Simulation summary

We ran PET-OMat-S (machine-learned potential) on CsSb in F-43m and found that its formation energy per atom is 0.44 eV atom⁻¹.
When Al4Cu15 in P4/mmm (-1% equibiaxial strain in (001)) is calculated with DFT (r2SCAN), the atomic volume is 12.2 A^3/atom.
When K2Se5Sn2 in C2/c is calculated with PBE0@PBE, the computed Eg (direct) is 2.502 eV.
We ran DFT-LDA on BaSrZr2O6 in Pmm2 and found that its cell length a is 4.125 Å, its unit cell dimension b is 8.240 Å, its cell parameter along the c axis is 4.145 Å, its ρ_calc is 5.933 g/cm³ and its average distance from each atom to its closest neighbor is 2.192 Å.
We ran DFT (r2SCAN) on Mg2CdZnO4 in P4mm and found that its density of states within about 0.2 eV of the Fermi energy is 0.021 states/eV per atom.
When Co4GeSi3 in P21 (at 7.5 GPa) is calculated with DFT (PBE), the atomic volume is 10.9 A^3/atom.
We ran PET-OMAD-S (machine-learned potential) on AlN6Sc5 in Cm and found that its formation energy per atom is -1.82 eV atom⁻¹.
We ran SevenNet-l3i5 (machine-learned potential) on NbSi4Ti in F222 and found that its lowest optical-branch frequency at the BZ center (negative for an imaginary mode) is 142.5 1/cm.
When LiAu2 in P-3m1 is calculated with DFT (PBE), the density of states within about 0.2 eV of the Fermi energy is 0.262 states/eV per atom and the ⟨vF⟩ is 11.73 10⁵ m/s.
We ran DFT (PBEsol) on PdSi in P2_13 and found that its density of states within about 0.2 eV of the Fermi energy is 0.323 states/eV per atom.
When Hf3ZrO8 in P1 is calculated with DFT (PBEsol), the cell length a is 5.091 Å, the unit cell dimension b is 5.172 Å, the cell parameter along the c axis is 5.258 Å, the ρ_calc is 9.183 g/cm³ and the average distance from each atom to its closest neighbor is 2.070 Å.
When ordered Sn0.5Si1.5GeC in Pmm2 (ε_[010] = +1.5%, uniaxial) is calculated with DFT (PBE), the atomic volume is 17.3 A^3/atom.